compound, case, functional, remark, ΔE_B(Ga 2p) with respect to the pristine-film Ga average [eV]
"InGaZnO4 (amorphous, low density, 4.75 g/cm³)", "Ga atom (neighbours O at 1.82, 1.83 and 1.89 Å; H at 1.59 Å; nearest metal In at 3.19 Å; 1.59 Å from the defect) at an O vacancy holding one H (charge +1; as H on metal; the missing O was bonded to 2 In and 1 Ga; nearest metals Ga at 1.8 Å, In at 2.3 Å, In at 2.4 Å, Ga at 3.3 Å and Zn at 3.4 Å)", HSE06 ΔSCF on r²SCAN geometries, "not checked against measurements; a learned potential made the glass; without the cell's charged background, about 0.2 eV higher per unit of positive charge", 0.16
Ga2O3 in the amorphous phase, "Ga atom (with a share of the trapped electrons; neighbours O at 1.88, 1.96 and 1.99 Å; nearest metal Ga at 2.41 Å; 1.9 Å from the defect) at an O vacancy holding one H (charge -1; as H on metal; the missing O was bonded to 3 Ga; nearest metals Ga at 1.7 Å, Ga at 1.9 Å, Ga at 2.3 Å, Ga at 3.4 Å and Ga at 3.6 Å)", r²SCAN ΔSCF, "not checked against measurements; a learned potential made the glass; metals trap two of the electrons, and in HSE06 such forms are almost never as stable as charge +1; without the cell's charged background, about 0.2 eV higher per unit of positive charge", -0.55